DFT results

Within HSE, an O vacancy near the interface of Al2O3 on GaN(0001) (2.9 Å into the amorphous Al2O3 from interface 2, the N face, (000-1), of GaN against Al2O3, at a site bonded to 3 Al) (remark: one site in one model; this method missed its lab check) is found to have an isotropic Al-27 hyperfine coupling of the atom with the most spin (charge state +1) of 415.2 MHz.